zircon (ZrSiO4), silicon vacancy (V_{Si}), charge 0, spin 1, about C1 symmetry / DD-PBE0 on HSE06 geometries (remark: such values missed their lab check; a lower, rearranged state exists; the state is in doubt; not corrected for spin contamination) / spin-spin contribution to the zero-field splitting D 56008 MHz / unsigned ZFS E value (electron spin dipolar term only) 281 MHz
α-quartz GeO2, nitrogen-for-oxygen substitution adjacent to an aluminum-for-germanium substitution (N_{O}–Al_{Ge}), charge 0, spin 1, about C1 symmetry / r2SCAN on HSE06 geometries (remark: such values missed their lab check; not corrected for spin contamination) / spin-spin contribution to the zero-field splitting D 51545 MHz / unsigned ZFS E value (electron spin dipolar term only) 152 MHz